Calculated properties

[r2SCAN with semicore states] InGaZnO4 with an amorphous structure, Zn atom (bonded to 5 O at 1.98 to 2.25 Å), defect-free, quenched sample 8 (remark: such values missed their lab check; a learned potential made the glass): C_Q(⁶⁷Zn) = -17.2 MHz